Computed values

Formula  Space group  Functional  Unscreened plasma energy of free electrons [eV]  Least unscreened plasma energy over polarisations [eV]  Lowest plasmon [eV]  Plasmonic quality −ε1/ε2 at 633 nm  Sunlight absorbed by an opaque piece [%]  Daylight through a 10 nm film [%]
monoclinic In$_2$YLa$_6$  C2/m  r2SCAN  2.37  2.21  10.73  0.49  33  20